r²SCAN on HSE06 geometries gives a zinc–oxygen divacancy (V_Zn–V_O) in monoclinic GaInO4Zn (space group P2/m, no. 10) (Ga and Zn ordered in rows, charge +1, spin 1/2, on the O site with 2 Ga and 2 Zn at a mean 1.99 Å, about C1 symmetry, nucleus: In with 6 O at 2.12 to 2.23 Å, 2.22 Å from the atom with the most spin) a quadrupolar coupling constant CQ of ¹¹⁵In of 169 MHz and a Voronoi atomic spin population ρ of -0.004 electrons.

DD-PBE0 on HSE06 geometries gives Ti on In's site next to a vacancy of In in bixbyite In2O3 (space group Ia-3) (charge -1, spin 1/2, on the In site with 6 O at a mean 2.18 Å and the In site with 6 O at a mean 2.19 Å, about C1 symmetry, nucleus: In with 6 O at 2.11 to 2.23 Å, 2.23 Å from the atom with the most spin) (remark: this charge is never the stable one) a quadrupolar coupling constant CQ of ¹¹⁵In of 158 MHz and a Voronoi atomic spin population ρ of -0.006 electrons.